Computed values

crystal & space group & system & theory & conduction band minimum below the vacuum level [eV] & experiment \\
\hline
La3ONSe2 & C2/m & (010) surface, ending in La3ONSe2 over La3ONSe2, from the bulk band edges & r2SCAN & 2.1 & - \\
olivine-type Mg$_2$SiS$_4$ (100) surface & - & terminated by Mg over 2 S, from the bulk band edges & HSE06 & 3.5 & - \\
weberite-type TaLa$_3$O$_7$ (001) surface & - & terminated by La$_2$O$_3$ over 2 O, from the bulk band edges & r2SCAN & 0.1 & - \\
MnK$_2$S$_2$ (010) surface & Ibam & terminated by K over S, from the bulk band edges & r2SCAN+rVV10 & 0.5 & - \\
Ag3F8 & P21/c & (10-1) surface, ending in half a plane of Ag over AgF3, from the bulk band edges & r2SCAN & 7.5 & - \\
Na$_3$InP$_2$O$_8$ (001) surface & C2/m & terminated by half a layer of Na over O, from the bulk band edges & HSE06 & 1.2 & - \\
alpha-PbO2-type SnO$_2$ (110) surface & - & terminated by O over Sn, from the bulk band edges & HSE06 & 5.7 & SnO2 (P42/mnm): electron affinity = 4.8 eV \\
PtNiSr$_3$O$_6$ (01-12) surface & R-3c & terminated by O over SrNi, from the bulk band edges & HSE06 & 1.5 & - \\
Au$_2$BaGeSe$_4$ (011) surface & I222 & terminated by half a layer of Ba over Se, from the bulk band edges & HSE06 & 2.8 & - \\
BiTeSe (10-1) surface & C2/m & terminated by Te over Bi, from the bulk band edges & r2SCAN+rVV10 & 4.6 & - \\
BaLaAgTe3 & Cmcm & (011) surface, ending in Ag over Te, from the bulk band edges & r2SCAN+rVV10 & 4.1 & - \\
ZnKAs (11-20) surface & P6$_3$/mmc & terminated by ZnKAs over ZnKAs, from the bulk band edges & r2SCAN+rVV10 & 2.9 & - \\
Be$_3$ZnTe$_4$ (210) surface & P-43m & terminated by half a layer of Be over Te, from the bulk band edges & HSE06 & 3.0 & - \\
C$_{10}$H$_{14}$N$_2$O$_8$P$_2$Zn$_2$ (10-2) surface & P2$_1$/c & terminated by H (out of ZnH) over C (out of CPO), N, H, C and H, from the bulk band edges & HSE06 & 3.3 & - \\
stannite ZnCu$_2$SiTe$_4$ (110) surface & I-42m & terminated by ZnSiTe$_2$ over Cu$_2$Te$_2$, from the bulk band edges & r2SCAN+rVV10 & 4.5 & - \\
ordered Sn$_{0.5}$Ge$_{0.5}$Te (100) surface & Pnma & terminated by half a layer of Te over Ge, Sn, half a layer of Te, 2 Te, Sn, Ge, Ge, Sn, 2 Te and 2 Te, from the bulk band edges & HSE06 & 4.3 & - \\
Mo$_2$EuTlO$_8$ (101) surface & P4/nnc & terminated by half a layer of Tl over O, from the bulk band edges & HSE06 & 5.6 & - \\
Zn3BeS4 & I-42m & (110) surface, ending in S over 2 Zn, from the bulk band edges & HSE06 & 2.8 & - \\
MnBaPF (101) surface & P4/nmm & terminated by P over MnF, from the bulk band edges & r2SCAN & 2.9 & - \\
Ga$_3$Fe (100) surface & P4$_2$/mnm & terminated by 2 Ga over FeGa$_2$, from the bulk band edges & HSE06 & 3.7 & - \\
C$_5$H$_4$N$_2$O$_5$Pb (001) surface & P2$_1$/c & terminated by H (out of CHON) over CON (out of CHON), C$_3$O, CO$_2$N, H, PbH$_2$O, PbH$_2$O, H, CO$_2$N, C$_3$O, CHON, CHON and C$_3$O, from the bulk band edges & HSE06 & 3.0 & - \\
ordered Mg$_{0.25}$Hg$_{0.5}$Cd$_{0.25}$Se (110) surface & I-42m & terminated by Hg$_2$Se$_2$ over MgCdSe$_2$, from the bulk band edges & HSE06 & 5.2 & - \\
Pt$_2$PdF$_9$ (101) surface & C2 & terminated by PtF$_2$ over F, from the bulk band edges & r2SCAN & 7.2 & - \\
Ir$_3$LaSi$_7$ (11-23) surface & R-3c & terminated by La over Si, from the bulk band edges & r2SCAN & 2.8 & - \\
In$_4$GeSb$_2$Te (001) surface & I-42m & terminated by half a layer of Sb over 2 In, from the bulk band edges & HSE06 & 4.5 & - \\
V$_2$YLaO$_8$ (101) surface & I-4m2 & terminated by La over 2 O, from the bulk band edges & r2SCAN & 1.9 & - \\
Co$_2$CaF$_6$ (10-11) surface & P-31m & terminated by F over F and Co, from the bulk band edges & HSE06 & 2.3 & - \\
SrAs2O4 & C2 & (40-1) surface, ending in As over O, O, O, As, Sr, O and As, from the bulk band edges & HSE06 & 1.6 & - \\
InCs$_3$P$_2$ (001) surface & P-1 & terminated by Cs over Cs and Cs, from the bulk band edges & r2SCAN+rVV10 & 0.8 & - \\
CdCu$_2$SiSe$_4$ (102) surface & I-42m & terminated by Se over Cu$_2$CdSiSe$_2$, from the bulk band edges & HSE06 & 4.3 & - \\
ordered In$_{1.5}$Ga$_{0.5}$O$_3$ (110) surface & Ia-3 & terminated by InO$_2$ over Ga$_2$O$_2$, from the bulk band edges & r2SCAN & 4.9 & - \\
SrCuAs & P63/mmc & (10-11) surface, ending in half a plane of Sr over Cu, from the bulk band edges & r2SCAN & 2.0 & - \\